GdCuO2 (P6_3/mmc, hexagonal), -1% (0001) biaxial strain by HSE06 → lowest zone-center optical phonon frequency (negative if imaginary) 31.39 cm-1
Ta2Pd (I4/mmm, tetragonal) by N12 → volume 16.6 Å³ per atom
CaGaAsO (P63mc) by r²SCAN+D3(BJ)-ATM → lowest zone-center optical phonon frequency (negative if imaginary) 59.57 cm-1, ε∞ (isotropic average) 6.884, long-wavelength index of refraction (isotropic average) 2.624, ne − no -0.566
Sc2InGaO6 (P-3m1, trigonal), -3% [0001] uniaxial strain by PBEsol → lowest zone-center optical phonon frequency (negative if imaginary) 71.28 cm-1
RbInGeBr6 (P312, trigonal) by PBEsol → compression modulus 12 GPa
Mo2NiSi2 (P4/mbm, tetragonal) by PET-OMat-S (machine-learned potential) → volume 13.4 Å³ per atom
CdZn3SnO6 (R3m, rhombohedral) by HSE06 → calculated band gap Eg 1.48 eV
Cd3SSe2 (C2/m, monoclinic) by PBEsol → E_f -0.50 eV atom⁻¹
AlB3P2As2 (P3m1, trigonal) by HSEsol → elastic constant C33 363.4 GPa, elastic constant C44 72.60 GPa, Hill-averaged Poisson ratio 0.215, empirical Vickers hardness estimate 13.58 GPa, aggregate compressional wave velocity VP 7.938 km s⁻¹, shear sound speed (polycrystalline) 4.782 km s⁻¹
Fe2Ni2Ga (R-3m, rhombohedral), using the Fe2Ni2Al cell parameters by PBEsol → density of states within about 0.2 eV of the Fermi energy 0.996 states/eV per atom, spin polarization around the Fermi energy -53.89 %, maximum site-projected spin moment 2.446 μB
Sn2Nb2O7 (C2/m, monoclinic) by DD-r²SCANH+SOC → calculated minimum direct band gap 3.161 eV
MgIr2Sn2 (P-3m1) by HISS → calculated band gap Eg 0.00 eV